DFT results

| crystal | space group | case | method | remark | result |
|---|---|---|---|---|---|
| 4H-SiC | P6₃mc | Si on the C site complexed with interstitial O, on the quasi-cubic site of C, net spin 1 μB at charge +3 and 0 μB at charge +2 | HSE06 hybrid DFT | one charge is never the lowest (negative U); such barriers missed their lab check, and real ones can be far lower | classical h⁺ capture barrier (CCD curve crossing, q_initial = +2) 0.09 eV; Marcus-theory energy barrier to hole capture, initial charge +2 0.09 eV |
| zinc-blende GaP | F-43m | Hf on Ga's site, net spin 1 μB at charge 0 and 2 μB at charge -1 | HSE06 hybrid DFT | such barriers missed their lab check, and real ones can be far lower | classical activation energy for electron capture at charge 0, from the CC diagram 0.02 eV; electron capture barrier from Marcus theory (initial charge state 0) 0.02 eV |
| monoclinic Ga₂O₃ | - | substitutional Hf impurity at the Ga site complexed with a Ga vacancy, on the Ga site with 4 O neighbours at a mean 1.84 Å and the Ga site with 4 O neighbours at a mean 1.84 Å, net spin 2 μB at charge +2 and 1 μB at charge +1 | HSE06 hybrid DFT | one charge is never the lowest (negative U); the pair isn't bound at some charges; the carrier changes its orbital on the way; one vibration describes it poorly; the host also self-traps holes; from an extrapolated curve; such barriers missed their lab check, and real ones can be far lower | classical h⁺ capture barrier (CCD curve crossing, q_initial = +1) 0.04 eV |
| anatase TiO₂ | - | substitutional Al impurity at the Ti site, net spin 2 μB at charge +1 and 1 μB at charge 0 | HSE06 hybrid DFT | the same atoms are lower as another defect; from an extrapolated curve; such barriers missed their lab check, and real ones can be far lower | classical activation energy for electron capture at charge +1, from the CC diagram 0.55 eV; electron capture barrier from Marcus theory (initial charge state +1) 0.68 eV |
| wurtzite GaN | - | substitutional As impurity at the N site complexed with a substitutional F impurity at the N site, net spin 0 μB at charge +2 and 1 μB at charge +1, in a metastable form at charge +2 | DD-r²SCAN | one charge is never the lowest (negative U); one vibration describes it poorly; such barriers missed their lab check, and real ones can be far lower | classical h⁺ capture barrier (CCD curve crossing, q_initial = +1) 0.42 eV |
| monoclinic HfO₂ | - | substitutional La impurity at the Hf site complexed with a substitutional Zr impurity at the Hf site, net spin 3 μB at charge +2 and 2 μB at charge +1 | HISS | the host also self-traps holes; from an extrapolated curve; such barriers missed their lab check, and real ones can be far lower | classical h⁺ capture barrier (CCD curve crossing, q_initial = +1) 0.07 eV; Marcus-theory energy barrier to hole capture, initial charge +1 0.08 eV |
| periclase (MgO) | - | substitutional Au impurity at the Mg site, net spin 0 μB at charge +3 and 1 μB at charge +2 | r2SCAN meta-GGA | the carrier changes its orbital on the way; such barriers missed their lab check, and real ones can be far lower | classical h⁺ capture barrier (CCD curve crossing, q_initial = +2) 0.31 eV; Marcus-theory energy barrier to hole capture, initial charge +2 0.30 eV |
| monoclinic ZrO2 | P21/c | Mn on Zr's site, net spin 4 μB at charge -1 and 5 μB at charge -2 | r2SCAN meta-GGA | from an extrapolated curve; such barriers missed their lab check, and real ones can be far lower | classical activation energy for electron capture at charge -1, from the CC diagram 0.04 eV |